Computed values

Calculations on a Ge atom (bonded to 1 O at 1.84 Å and 3 Ge at 2.49 to 2.55 Å; 0.0 Å from the defect's centre; 0.3 Å into the Ge from the interface) at a Ge dangling bond (backed by three Ge) (charge +1; 0.3 Å into the Ge from the interface) in a stack of Al2O3 on (001)-oriented Ge with HSE06 ΔSCF (remark: atoms' shifts narrowly missed their lab check; one small model of the interface; includes a wider rearrangement of the stack) yield a Ge 2p binding energy shift with respect to the same atom without the defect of 1.21 eV. With PBEsol ΔSCF on r²SCAN geometries, we obtain for osmium incorporated on the silicon sublattice in zinc-blende Si0.5Ge0.5 (an ordered alloy, charge 0, atom: Ge with 1 Os at 2.38 Å and 3 Si at 2.41 to 2.42 Å, 2.4 Å from the defect) (remark: such values missed their lab check; metastable, as the same atoms form a lower defect; one k-point can split like atoms by about 0.3 eV) a Ge 2p BE shift vs. pristine crystal of -0.27 eV. Calculations on a Ge atom (bonded to 3 Si at 2.38 to 2.42 Å and 1 Ge at 2.43 Å; 3.8 Å from the defect's centre; 0.7 Å into the Si0.5Ge0.5 from the interface) at a Ge vacancy (charge -1; spin moment 1 μB; 3.5 Å into the Si0.5Ge0.5 from the interface) in a stack of epi-Si0.5Ge0.5 on (001) Si with no strain relaxation with HSE06 ΔSCF (remark: atoms' shifts narrowly missed their lab check; one small model of the interface; the mean of any spin-split line) yield a Ge 2p binding energy shift with respect to the same atom without the defect of -0.33 eV. With HSE06 ΔSCF on r²SCAN geometries, we obtain for the antimony-vacancy pair (Sb_Ge–V_O) in rutile GeO2 (P42/mnm) (charge +1, atom: Ge with 5 O at 1.80 to 1.90 Å, 2.1 Å from the defect) (remark: such values missed their lab check) a Ge 2p BE shift vs. pristine crystal of 0.38 eV.